Crystal, Space group, Functional, Calculated energy gap [eV], lab value
copper aluminium disulphide, Pmn21, hybrid DFT (HSE06), 1.30, CuAlS2 (I-42d): band gap 3.45 eV